1. AgZnBi (C2/m), substitutional copper impurity at the zinc site, on 1 of 8 sublattice sites: DFT-PBEsol D(E) averaged from about 0.4 eV below to about 0.4 eV above E_F 0.267 states/eV per atom
2. wurtzite zinc(II) sulfide, substitutional sodium impurity at the zinc site, on 1 of 18 sublattice sites: DFT (r2SCAN) (remark: doubtful) total spin moment m_s of the cell 0.249 μ_B, largest local magnetic moment (spin contribution) 0.029 μ_B
3. KVSe2 (P63/mmc), (11-20) surface, 6.9 Å film: DFT-PBEsol (remark: doubtful: the cells may differ in a second way, such as a distortion that only some of them made, so their differences needn't come from the stated change) valence band maximum below the vacuum level 3.12 eV
4. Y2PtIn (P4/mmm): HISS D(E) averaged from about 0.2 eV below to about 0.2 eV above E_F 0.398 states/eV per atom, mean Fermi velocity ⟨v_F⟩ 7.029 10⁵ m/s
5. In6N3PAs2 (P31m): hybrid DFT (HSE06) D(E) averaged from about 0.4 eV below to about 0.4 eV above E_F 0.098 states/eV per atom
6. MgMnSe2 (P-4m2): CAM-B3LYP largest local magnetic moment (spin contribution) 4.483 μ_B
7. CrMn2Al (P4/mmm): BEEF-vdW (remark: doubtful: it includes the strain energy of another functional's geometry) E_f -0.03 eV per atom
8. Cd6Se4TeS (C222): DFT (r2SCAN) bulk modulus K 51 GPa